DFT results

With scalar-relativistic Hartree-Fock, we obtain for a two-atom system of uncharged As and Tc in free space (lowest-energy electronic solution found, head-on encounter, energy as E_CM) (remark: not checked against measurements) a minimum interatomic separation R_min in a collision at 1 eV of 2.083 Å, a minimum interatomic separation R_min in a collision at 3 eV of 1.908 Å, a minimum interatomic separation R_min in a collision at 10 eV of 1.654 Å, a minimum interatomic separation R_min in a collision at 30 eV of 1.403 Å, a minimum interatomic separation R_min in a collision at 100 eV of 1.122 Å and a minimum interatomic separation R_min in a collision at 300 eV of 0.866 Å.
With ωB97X-D3(BJ), we obtain for gaseous WHF (name: fluorohydridotungsten) a distance between the tungsten and hydrogen atoms of 1.727 Å, a distance between the tungsten and fluorine atoms of 1.881 Å and a ∠F–W–H of 123 deg.